Computed values

According to HSE06 ΔSCF on r2SCAN geometries, a Zn atom (with a share of the trapped electrons; neighbours O at 1.95 and 1.99 Å; nearest metal Zn at 2.39 Å; 1.36 Å from the defect) at an O vacancy (charge 0; the missing O was bonded to 4 Zn; nearest metals Zn at 1.4 Å, Zn at 1.9 Å, Zn at 1.9 Å, Ga at 3.3 Å and Zn at 3.5 Å) in amorphous Ga-Zn oxide (Ga:Zn = 1:5) (remark: not checked against measurements; a learned potential made the glass) has a core-level Zn 2p binding-energy shift (relative to its element's mean in the defect-free film) of 0.67 eV.

According to HSE06 ΔSCF on r2SCAN geometries, a Zn atom (with a share of the trapped electrons; neighbours O at 1.93, 1.95 and 2.08 Å; nearest metal Zn at 2.44 Å; 1.69 Å from the defect) at an O vacancy holding one H (charge -1; as H on metal; the missing O was bonded to 4 Zn; nearest metals Zn at 1.3 Å, Zn at 1.7 Å, Zn at 1.7 Å, Zn at 2.8 Å and In at 3.3 Å) in amorphous In-Zn-O with In:Zn = 1:3 (remark: not checked against measurements; a learned potential made the glass; it may ionize in a larger cell; metals trap two of the electrons, and in HSE06 such forms are almost never as stable as charge +1; includes a lasting rearrangement of the glass; without the cell's charged background, about 0.2 eV higher per unit of positive charge) has a core-level Zn 2p binding-energy shift (relative to its element's mean in the defect-free film) of -0.33 eV.

At the r2SCAN ΔSCF level, a Zn atom (neighbours O at 1.89, 1.98 and 2.20 Å; H at 1.58 Å; nearest metal Zn at 2.56 Å; 1.58 Å from the defect) at an O vacancy holding two H (charge 0; as two H on metals; the missing O was bonded to 1 In and 3 Zn; nearest metals Zn at 2.0 Å, Zn at 2.1 Å, In at 2.4 Å, Zn at 2.6 Å and Zn at 2.6 Å) in amorphous In-Zn-O with In:Zn = 1:5 (remark: not checked against measurements; a learned potential made the glass) shows a core-level Zn 2p binding-energy shift (relative to its element's mean in the defect-free film) of 0.34 eV.

At the LAK ΔSCF on r2SCAN geometries level, a Zn atom (neighbours O at 1.83, 1.85 and 1.91 Å; nearest metal Zn at 3.07 Å; 2.56 Å from the defect) at an O vacancy (charge +2; the missing O was bonded to 1 Ga and 3 Zn; nearest metals Zn at 2.2 Å, Ga at 2.5 Å, Zn at 2.6 Å, Zn at 2.7 Å and Zn at 3.4 Å) in amorphous multicomponent oxide with In, Ga and Zn cations in a mole ratio of 1:3:6 (remark: not checked against measurements; a learned potential made the glass; without the cell's charged background, about 0.2 eV higher per unit of positive charge) shows a core-level Zn 2p binding-energy shift (relative to its element's mean in the defect-free film) of 0.57 eV.

At the r2SCAN ΔSCF level, Mg on Zn's site next to Zn on Ga's site in InGaZnO4 in P2/m (Ga and Zn ordered in rows, charge -1, atom: Zn with 5 O at 1.98 to 2.34 Å, part of the defect) (remark: such values missed their lab check, which had only other elements) shows a core-level Zn 2p binding-energy shift (relative to the perfect crystal) of -0.53 eV, an initial-state part of the Zn 2p shift (relative to the perfect crystal) of -0.53 eV and a final-state (screening) part of the Zn 2p shift (relative to the perfect crystal) of 0.00 eV.

According to HSE06 ΔSCF, a Zn atom (bonded to 4 O at 1.94 to 2.00 Å; 4.1 Å from the defect's centre; 3.1 Å into the amorphous InGaZnO4 from the interface) at a Ga vacancy with added H (charge -2; 2.9 Å into the amorphous InGaZnO4 from the interface) in a stack of amorphous SiO2 film on amorphous InGaZnO4 (remark: atoms' shifts narrowly missed their lab check; one small model of the interface; includes a wider rearrangement of the stack) has a core-level Zn 2p binding-energy shift (relative to the mean line inside the amorphous InGaZnO4 without the defect) of -0.48 eV.

According to r2SCAN ΔSCF, a Zn atom (neighbours O at 1.88, 1.90 and 1.90 Å; nearest metal Zn at 2.83 Å; 2.55 Å from the defect) at an O vacancy (charge +2; the missing O was bonded to 3 In and 1 Zn; nearest metals In at 2.3 Å, Zn at 2.5 Å, In at 2.7 Å, In at 3.2 Å and In at 3.3 Å) in amorphous In-Zn oxide (In:Zn = 1:2) (remark: not checked against measurements; a learned potential made the glass; without the cell's charged background, about 0.2 eV higher per unit of positive charge) has a core-level Zn 2p binding-energy shift (relative to its element's mean in the defect-free film) of 0.59 eV.

According to r2SCAN ΔSCF, a Zn atom (neighbours O at 1.89, 1.97, 2.00 and 2.01 Å; nearest metal In at 2.94 Å) in amorphous multicomponent oxide with In, Ga and Zn cations in a mole ratio of 1:3:2 (quenched sample no. 1, free of defects) (remark: not checked against measurements; a learned potential made the glass) has a core-level Zn 2p binding-energy shift (relative to its element's mean in the defect-free film) of -0.24 eV.

According to LAK ΔSCF on r2SCAN geometries, a Zn atom (neighbours O at 1.92, 1.99 and 2.00 Å; H at 1.58 Å; nearest metal In at 3.02 Å; 1.58 Å from the defect) at an O vacancy holding one H (charge -1; as H on metal; the missing O was bonded to 1 In, 1 Ga and 2 Zn; nearest metals Zn at 1.6 Å, In at 2.0 Å, In at 2.2 Å, Zn at 2.3 Å and Ga at 3.0 Å) in amorphous multicomponent oxide with In, Ga and Zn cations in a mole ratio of 4:2:3 (remark: not checked against measurements; a learned potential made the glass; it may ionize in a larger cell; metals trap two of the electrons, and in HSE06 such forms are almost never as stable as charge +1; without the cell's charged background, about 0.2 eV higher per unit of positive charge) has a core-level Zn 2p binding-energy shift (relative to its element's mean in the defect-free film) of -0.13 eV.

At the r2SCAN ΔSCF level, a Zn atom (neighbours O at 1.95, 1.95, 1.95 and 2.05 Å; nearest metal In at 2.92 Å) in amorphous multicomponent oxide with In, Ga and Zn cations in a mole ratio of 5:1:3 (quenched sample no. 1, free of defects) (remark: not checked against measurements; a learned potential made the glass) shows a core-level Zn 2p binding-energy shift (relative to its element's mean in the defect-free film) of 0.15 eV.

According to PBEsol ΔSCF on HSE06 geometries, a Zn atom (bonded to 3 O at 1.89 to 2.07 Å and 1 F at 2.09 Å; bonded to the added F; 1.8 Å into the amorphous InGaZnO4 from the interface) at an O vacancy with added F (charge +1; 2.3 Å into the amorphous InGaZnO4 from the interface) in a stack of amorphous Al2O3 film on amorphous InGaZnO4 (remark: atoms' shifts narrowly missed their lab check; one small model of the interface) has a core-level Zn 2p binding-energy shift (relative to the same atom without the defect) of 0.56 eV, an initial-state part of the Zn 2p shift (relative to the same atom without the defect) of 0.44 eV and a final-state (screening) part of the Zn 2p shift (relative to the same atom without the defect) of 0.12 eV.

At the PBEsol ΔSCF on r2SCAN geometries level, Sb on Sn's site next to Zn on Sn's site in rutile SnO2 in P42/mnm (charge -1, atom: Zn with 6 O at 2.07 to 2.18 Å, part of the defect) (remark: such values missed their lab check, which had only other elements) shows a core-level Zn 2p binding-energy shift (relative to Zn on Sn's site at charge -2) of 0.52 eV.

According to LAK ΔSCF on r2SCAN geometries, a Zn atom (with a share of the trapped electrons; neighbours O at 2.00, 2.02 and 2.07 Å; nearest metal Ga at 2.38 Å; 3.23 Å from the defect) at interstitial H (charge -1; as a hydroxyl; nearest metals Ga at 2.3 Å, Zn at 2.4 Å, Ga at 2.7 Å, Ga at 2.8 Å and Zn at 2.9 Å) in amorphous Ga-Zn-O with Ga:Zn = 1:2 (remark: not checked against measurements; a learned potential made the glass; metals trap two of the electrons, and in HSE06 such forms are almost never as stable as charge +1; without the cell's charged background, about 0.2 eV higher per unit of positive charge) has a core-level Zn 2p binding-energy shift (relative to its element's mean in the defect-free film) of -0.34 eV.

At the HSE06 ΔSCF on r2SCAN geometries level, a metal with a share of the trapped electrons at an O vacancy (charge 0) in amorphous multicomponent oxide with In, Ga and Zn cations in a mole ratio of 1:1:4 (remark: not checked against measurements; a learned potential made the glass) shows a core-level Zn 2p binding-energy shift (relative to its element's mean in the defect-free film, mean over 13 sites where that is Zn) of 0.13 eV, a core-level Zn 2p binding-energy shift (relative to its element's mean in the defect-free film, lowest of 13 sites where that is Zn) of -0.20 eV, a core-level Zn 2p binding-energy shift (relative to its element's mean in the defect-free film, highest of 13 sites where that is Zn) of 0.80 eV and a scatter (1σ) of the core-level Zn 2p binding-energy shift (over 13 sites where that is Zn) of 0.31 eV.

According to r2SCAN ΔSCF, a Zn atom (neighbours O at 1.93, 1.96, 1.99 and 2.02 Å; nearest metal Zn at 2.76 Å) in amorphous multicomponent oxide with In, Ga and Zn cations in a mole ratio of 5:1:6 (quenched sample no. 3, free of defects) (remark: not checked against measurements; a learned potential made the glass) has a core-level Zn 2p binding-energy shift (relative to its element's mean in the defect-free film) of -0.09 eV.

At the LAK ΔSCF on r2SCAN geometries level, a Zn atom (with a share of the trapped electrons; neighbours O at 1.87, 1.91 and 2.28 Å; nearest metal Ga at 2.51 Å; 1.9 Å from the defect) at an O vacancy holding one H (charge -1; as H on metal; the missing O was bonded to 2 Ga and 2 Zn; nearest metals Ga at 1.5 Å, Ga at 1.6 Å, Zn at 1.9 Å, Zn at 2.4 Å and Zn at 2.9 Å) in amorphous Ga-Zn-O with Ga:Zn = 1:1 (remark: not checked against measurements; a learned potential made the glass; metals trap two of the electrons, and in HSE06 such forms are almost never as stable as charge +1; without the cell's charged background, about 0.2 eV higher per unit of positive charge) shows a core-level Zn 2p binding-energy shift (relative to its element's mean in the defect-free film) of -0.24 eV.

According to LAK ΔSCF on r2SCAN geometries, a Zn atom (neighbours O at 1.93, 1.94, 1.94 and 2.33 Å; nearest metal Ga at 2.82 Å; 2.37 Å from the defect) at an O vacancy (charge +2; the missing O was bonded to 2 Ga and 1 Zn; nearest metals Ga at 2.1 Å, Zn at 2.4 Å, Zn at 3.1 Å, Ga at 3.2 Å and Zn at 3.5 Å) in amorphous In-Ga-Zn oxide (In:Ga:Zn = 1:1:2) (remark: not checked against measurements; a learned potential made the glass; without the cell's charged background, about 0.2 eV higher per unit of positive charge) has a core-level Zn 2p binding-energy shift (relative to its element's mean in the defect-free film) of 0.50 eV.

At the r2SCAN ΔSCF level, a Zn atom (with a share of the trapped electrons; neighbours O at 1.98, 1.99 and 2.04 Å; nearest metal Ga at 2.42 Å; 2.37 Å from the defect) at interstitial H (charge -1; as a hydroxyl; nearest metals Zn at 2.4 Å, Zn at 2.4 Å, Zn at 2.5 Å, In at 2.8 Å and In at 2.9 Å) in amorphous In-Ga-Zn oxide (In:Ga:Zn = 3:1:2) (remark: not checked against measurements; a learned potential made the glass; metals trap two of the electrons, and in HSE06 such forms are almost never as stable as charge +1; without the cell's charged background, about 0.2 eV higher per unit of positive charge) shows a core-level Zn 2p binding-energy shift (relative to its element's mean in the defect-free film) of -0.16 eV.

At the HSE06 ΔSCF on r2SCAN geometries level, a Zn atom (with a share of the trapped electrons; neighbours O at 2.01 and 2.02 Å; nearest metal In at 2.87 Å; 1.52 Å from the defect) at an O vacancy (charge 0; the missing O was bonded to 2 In, 1 Ga and 1 Zn; nearest metals Zn at 1.5 Å, In at 1.9 Å, Ga at 2.5 Å, In at 2.6 Å and Zn at 3.1 Å) in amorphous multicomponent oxide with In, Ga and Zn cations in a mole ratio of 2:1:2 (remark: not checked against measurements; a learned potential made the glass) shows a core-level Zn 2p binding-energy shift (relative to its element's mean in the defect-free film) of 0.32 eV.

According to r2SCAN ΔSCF, Se(O) in zincite (ZnO) (charge 0, atom: Zn with 3 O at 1.96 to 1.97 Å and 1 Se at 2.33 Å, 2.3 Å from the defect) (remark: such values missed their lab check, which had only other elements) has a core-level Zn 2p binding-energy shift (relative to the perfect crystal) of 0.15 eV, an initial-state part of the Zn 2p shift (relative to the perfect crystal) of 0.52 eV and a final-state (screening) part of the Zn 2p shift (relative to the perfect crystal) of -0.37 eV.

According to HSE06 ΔSCF on r2SCAN geometries, a Zn atom (neighbours O at 1.89, 1.92, 2.00 and 2.01 Å; nearest metal In at 2.93 Å) in amorphous In-Zn-O with In:Zn = 5:1 (quenched sample no. 2, free of defects) (remark: not checked against measurements; a learned potential made the glass) has a core-level Zn 2p binding-energy shift (relative to its element's mean in the defect-free film) of 0.00 eV.

At the LAK ΔSCF on r2SCAN geometries level, a Zn atom (with a share of the trapped electrons; neighbours O at 1.96, 2.01 and 2.07 Å; nearest metal In at 2.59 Å; 3.77 Å from the defect) at an O vacancy holding one H (charge -1; as H on metal; the missing O was bonded to 2 In and 2 Zn; nearest metals Zn at 1.9 Å, In at 1.9 Å, Zn at 2.3 Å, In at 2.6 Å and Zn at 3.7 Å) in amorphous multicomponent oxide with In, Ga and Zn cations in a mole ratio of 2:1:3 (remark: not checked against measurements; a learned potential made the glass; it may ionize in a larger cell; metals trap two of the electrons, and in HSE06 such forms are almost never as stable as charge +1; without the cell's charged background, about 0.2 eV higher per unit of positive charge) shows a core-level Zn 2p binding-energy shift (relative to its element's mean in the defect-free film) of 0.09 eV.

At the LAK ΔSCF on r2SCAN geometries level, a Zn atom (neighbours O at 1.99, 2.01, 2.07, 2.13 and 2.14 Å; nearest metal Ga at 2.88 Å) in amorphous multicomponent oxide with In, Ga and Zn cations in a mole ratio of 2:2:1 (quenched sample no. 5, free of defects) (remark: not checked against measurements; a learned potential made the glass) shows a core-level Zn 2p binding-energy shift (relative to its element's mean in the defect-free film) of 0.27 eV.